CdHgZn₂S₄ (P1), ordering with P1 symmetry, 54% of pairs unlike; PBEsol; energy measured from that of the Cm ordering with an unlike-pair fraction of 46% -21.08 meV per atom